Q: What does PBEsol on r2SCAN geometries give for P_Ta in a-TaB2 (sample mean, one value per site) (remark: not checked against measurements; a learned potential made the glass; some hops differ from the host atom's; sites were chosen for an easy hop of the host's atom)?
A: The binding energy to a neighbouring Ta vacancy (positive if they attract) is 0.32 eV.

Task: estimate the RPBE on r2SCAN geometries result for Nb_Ta in a-Ta39Al14N47 (sample mean, one value per site) (remark: not checked against measurements; a learned potential made the glass; sites were chosen for an easy hop of the host's atom).
Answer: binding energy to a neighbouring Ta vacancy (positive if they attract) -0.12 eV, barrier to hop into a neighbouring Ta vacancy 1.36 eV and activation energy of the vacancy hop relative to Ta's own (barrier difference less binding) 0.04 eV